First-principles data

When a Se dopant on a S site (4-fold site) in BaCo2S3 (space group No. 63) (1 out of 12) is calculated with r2SCAN+rVV10 (remark: doubtful: it includes the strain energy of another functional's geometry), the substitution energy is 0.52 eV.
We ran vdW-DF3-opt1 on a Te dopant on a Sb site (site 2 of 2) in La4Sb3Bi (space group No. 139) (1 out of 12) (remark: doubtful: it includes the strain energy of another functional's geometry) and found that its substitution energy is -1.10 eV.
When Zn substituting for In in wolframite-type InVO4 (space group P2/c) (1 in 4) is calculated with HSE06 (remark: doubtful: it includes the strain energy of another functional's geometry), the substitution energy is 2.85 eV.
When a B dopant on a C site in WC-type MoC (1 out of 18) is calculated with PBEsol, the substitution energy is 0.66 eV.
When an As dopant on a Te site (site 3 of 3) in a sheet of ordered Sb2S0.5Te2.5 (1 out of 10) is calculated with r2SCAN (remark: doubtful), the substitution energy is 0.85 eV.
When an Au dopant on a Pd site in Cs2PdSb2 (space group No. 15) (1 out of 6) is calculated with LDA (remark: doubtful: it includes the strain energy of another functional's geometry), the substitution energy is 0.58 eV.
We ran PBEsol on a Sn dopant on an Al site (next to 6 Al and 6 Co) in Co2Al5 (space group No. 194) (1 out of 20) and found that its substitution energy is 1.76 eV.
When Mn substituting for Cu (4-fold site) in alpha-Cu3V2O8 (space group P-1) (1 in 6) is calculated with r2SCAN+rVV10 (remark: doubtful: it includes the strain energy of another functional's geometry), the substitution energy is -2.71 eV.
When Cl substituting for Se (site 2 of 2) in Pb8SSe6Te (space group Cmmm) (1 in 12) is calculated with MACE-MPA-0 (machine-learned potential), the substitution energy is -0.64 eV.
We ran MACE-MPA-0 (machine-learned potential) on a Ru dopant on an Ir site in Ir4InSe8 (space group No. 119) (1 out of 8) and found that its substitution energy is 0.30 eV.
We ran r2SCAN+D3(BJ)+SOC on Bi substituting for Te (next to 2 Cd and 2 Hg) in Cd5Hg3Se6Te2 (space group P1) (1 in 4) (remark: doubtful: it includes the strain energy of another functional's geometry) and found that its substitution energy is 1.61 eV.
We ran MS0 on an Ag dopant on a Zn site in CaAu2Zn2Ga2 (space group No. 166) (1 out of 8) (remark: doubtful: it includes the strain energy of another functional's geometry) and found that its substitution energy is 0.28 eV.
When Cl substituting for Se (site 1 of 3) in MgCu2SiSe4 (space group Pmn21) (1 in 16) is calculated with vdW-DF-cx (remark: doubtful: it includes the strain energy of another functional's geometry), the substitution energy is 0.41 eV.
We ran PBEsol on a Li dopant on a Nb site in Cr3Si-type Nb3Si (1 out of 24) and found that its substitution energy is 0.92 eV.
We ran r2SCAN on a Pt dopant on a Ru site in YRuIrB2 (space group No. 119) (1 out of 5) and found that its substitution energy is -0.21 eV.
We ran r2SCAN on a substitutional Se atom (site 1 of 2) in Ge-III (1 out of 48) and found that its substitution energy is 1.02 eV.
When a Bi dopant on a Ti site in anatase TiO2 (space group No. 141) (1 out of 10) is calculated with HSE06, the substitution energy is 8.62 eV.
When a S dopant on an O site (site 1 of 3) in ScAg3As2O8 (space group No. 12) (1 out of 16) is calculated with MACE-MPA-0 (machine-learned potential), the substitution energy is 2.76 eV.
When Sn substituting for Mo in Mo2GaC MAX phase (space group P63/mmc) (1 in 16) is calculated with r2SCAN+SOC (remark: doubtful: it includes the strain energy of another functional's geometry), the substitution energy is 3.44 eV.
We ran HSE06 on a Cl dopant on a Te site (next to 3 Hg and 1 Mg) in MgHg2STe2 (space group No. 8) (1 out of 12) (remark: doubtful: it includes the strain energy of another functional's geometry) and found that its substitution energy is -0.20 eV.
We ran PBEsol on a Sc dopant on an Y site (next to 2 B and 4 Se) in Y5BSe4 (space group No. 87) (1 out of 15) and found that its substitution energy is 0.54 eV.
We ran HSE06 on a Zn dopant on a Si site (5-fold site) in Ba2Au4AgSi3 (space group No. 21) (1 out of 9) and found that its substitution energy is -0.38 eV.
When a Ti dopant on a Ga site in chalcopyrite AgGaSe2 (1 out of 8) is calculated with PBEsol, the substitution energy is -0.43 eV.
We ran rVV10 on Br substituting for Se (site 3 of 5) in Ge8SSe7 (space group Pm) (1 in 14) and found that its substitution energy is 0.16 eV.